Simulation summary

| formula | case | theory | remark | energy cost of removal at the easiest site found, with any ligands abstracted from the surface [eV] |
|---|---|---|---|---|
| initially adsorbate-free monoclinic WO3(001) after uptake of 2.8 HF per nm² | removal of one surface atom as H2O(g), A = 1.08 nm² per surface cell | HSE06//r2SCAN+rVV10 | not checked against measurements; an upper bound | 0.89 |